According to PBE0-D3(BJ)//ωB97X-D3(BJ), the product complex of the gas-phase protolysis Rh(C2H4)2Cp + CH3CH2OH → Rh(CH3CH2O)(C2H4)2 + CpH (singlet state) (remark: not checked against measurements) has a H_rel (298 K, separated reactants as zero) of 104.0 kJ/mol.

At the HSE06 on r2SCAN geometries level, an In atom (bonded to 5 O; to 4 O without the defect; 3.21 Å from the defect) at an O vacancy (charge +2; the missing O was bonded to 3 In and 1 Zn; nearest metals Zn at 2.0 Å, In at 2.2 Å, In at 2.6 Å, Zn at 2.8 Å and In at 3.2 Å) in amorphous 2:1:2 indium-gallium-zinc oxide (remark: such values missed their lab check, which had only other elements; a learned potential made the glass) shows a quadrupole coupling constant C_Q of ¹¹⁵In of -215 MHz.

According to r2SCAN-D4//ωB97X-D3(BJ), the gas-phase ion-pair formation e⁻ + La(NH2)(OiPr)2 → La(NH2)(OiPr)⁺ + OiPr⁻ + e⁻ (remark: not checked against measurements) has a thermochemical threshold at 0 K of 7.56 eV.

At the LC-ωPBE-D3(BJ)/SMD//B3LYP-D4 level, OH⁻ cleavage of Si-C in SiF3-CH2OH(aq), a cluster model of a low-κ film as made or after plasma (associative attack at 1 molar etchant, with 3 more water molecules included explicitly) (remark: this method missed its lab check; the change with temperature is unreliable) shows a decadic logarithm of the Eyring–Polanyi rate per bond in s⁻¹ at 80 °C with etchant at 1 mol dm⁻³ of -7.7.

At the r2SCAN + harmonic transition-state theory level, Ar hopping between interstitial positions in TaN [P-6m2, no. 187] (Ar at rest in a N site, the N pushed out, direction of fastest permeation [001], 1 bar Ar, dilute limit assumed, no compound formed) (remark: not checked against measurements; the small cell strains the interstitial, raising its energy; a lower, broken-up form of the interstitial isn't counted; the small cell strains the saddle, raising its energy; a lower path may have been missed; reaching this path from the most stable site may cost more) shows a log₁₀ of the permeability Φ (atoms m⁻¹ s⁻¹) at 100 °C of -252.9, a log₁₀ of the permeability Φ (atoms m⁻¹ s⁻¹) at 400 °C of -133.5 and a log₁₀ of the permeability Φ (atoms m⁻¹ s⁻¹) at 800 °C of -78.1.

According to DFT-HSE06, a pair made of Si-site Ge and Si-site Mg in quartz (SiO2) [P3_221, no. 154] (spin-1/2 center with charge -1 and roughly C1 symmetry) (remark: HSE06, which gave the structure, may spread the hole too far) has a total spin-up minus spin-down population of the Ge atoms of -0.01 electrons, a total spin-up minus spin-down population of the Mg atoms of -0.01 electrons, a total spin-up minus spin-down population of the O atoms of 1.01 electrons and a total spin-up minus spin-down population of the Si atoms of 0.00 electrons.

At the r2SCAN + T-matrix and Boltzmann transport level, O-site N in monoclinic HfO2 [P2_1/c, no. 14] (3-fold O site, q = +4, 1 unpaired electron, N displaced off the site like an interstitial adjacent to a vacancy, without free-carrier scattering, 1e20 cm⁻³, averaged over crystal directions) (remark: this method missed its lab check on dopants that give free carriers; the defect's scattering is probably a little low; leaves out scattering by the defect's spin or reorientation; the host's anharmonic force constants fit less well than usual) shows a lattice thermal conductivity at 300 K with defect scattering from force-constant changes only of 9.53 W/m·K.

At the DFT-r2SCAN level, NbN [Fm-3m, no. 225] ([110] compression with full transverse and shear relaxation) (remark: in r2SCAN the structure is unstable, or nearly so, even before it's strained) shows a volumetric strain (expansion positive) under 0.8% compressive strain of -0.2 %, a volumetric strain (expansion positive) under 2% compressive strain of -0.5 %, a volumetric strain (expansion positive) under 4% compressive strain of -1.1 %, a volumetric strain (expansion positive) under 5% compressive strain of -1.3 %, a volumetric strain (expansion positive) under 6% compressive strain of -1.5 % and a volumetric strain (expansion positive) under 6.5% compressive strain of -1.4 %.

At the DFT-r2SCAN level, substitutional Re on the Ta site in amorphous TaC (average over sites) (remark: not checked against measurements; a learned potential made the glass; the electronic state varies in some hops; sites were chosen for an easy hop of the host's atom) shows a barrier to jump into a neighbouring Ta vacancy of 1.43 eV and a vacancy-hop activation energy relative to Ta self-diffusion (migration barrier difference minus binding energy) of 0.27 eV.

According to r2SCAN+rVV10, one H2 molecule in amorphous Hf2Si2O5N2 network (lowest-energy interstitial site of one cell, centre 2.18 Å from the nearest pristine host atom, shortest contact with the host H···Hf 2.20 Å, static configuration) (remark: a learned potential made the glass) has an overall charge on the molecule by Bader partitioning of 0.00 e, a molecular bond distance d_mol of 0.763 Å, a max. atomic displ. (host atoms) of 0.20 Å and a strain energy stored in the glass of 0.07 eV.

At the DFT-r2SCAN level, substitutional In on the Si site at the Si-core vacancy-type Frank partial in SiC [P6_3mc, no. 186] (4H polytype, b = 1/4[0001], line direction ⟨11-20⟩, fault plane (0001), lowest-energy core found, one defect every 12.3 Å along the line) (remark: this method missed its lab check in Si; the clean core has a lower form, which was corrected for) shows a binding energy to the dislocation (positive = attractive) at a Fermi level 0.57 eV above the VBM of 3.17 eV and a binding energy to the dislocation (positive = attractive) at a Fermi level 1.74 eV above the VBM of 1.87 eV.

At the PBEsol ΔSCF on r2SCAN+rVV10 geometries level, a surface Al atom (bonded to 3 N, and to C of the adsorbate; 0.2 Å above the adsorbate-free surface's top heavy atom) beside reacted GaEt3 (split into C4H10Ga (on Al and N) and C2H5 (on Al)) on bare AlN(10-10) (coverage 1.08 per nm²) (remark: its lab check passed, but had no case like this; other products may be lower) shows an Al 2p3/2 CLS relative to the substrate component of -0.59 eV.